Q: What does optB88-vdW//rev-vdW-DF2 give for the reaction W(C6H6)2(g) + 6 H2O2(g) → W(s) + C6H6(g) + 6 CO2(g) + 9 H2(g) (remark: this method missed its lab check, putting depositions too far uphill)?
A: The ΔEel for the reaction is -18.03 eV, the reaction free energy at 200 °C with each gas at 1 bar is -24.85 eV, the reaction free energy at 300 °C with each gas at 1 bar is -25.92 eV and the reaction free energy at 400 °C with each gas at 1 bar is -27.01 eV.